Computed values

| formula | symmetry | case | theory | remark | harmonic mean of the directional hole effective masses [m₀] |
|---|---|---|---|---|---|
| mercury(II) oxide | P3_221 | +2% [11-20] uniaxial strain, lateral dimensions fixed | rev-vdW-DF2 | doubtful | 1.688 |
| Bi3NbO7 | C222_1 | +1.6% equibiaxial strain in (010) | mBJ | - | 3.917 |
| Sc3Ga2Al3P8 | Cmm2 | -1.6% equibiaxial strain in (001) | DFT-r2SCAN | doubtful | 1.311 |
| PbAl2S4 | I422 | - | DFT-r2SCAN | - | 1.168 |
| RbScTe2 | R-3m | - | DFT-PBEsol | - | 0.268 |
| Sn2ZrS4Se2 | C2/m | - | HSE06+D3(BJ) | doubtful | 0.376 |
| C2H6O6 | P2_1/c | under 1.5 GPa pressure | rVV10 | doubtful | 1.676 |
| Ca3Mg2Cu2As4 | P-3m1 | - | TASK | - | 0.195 |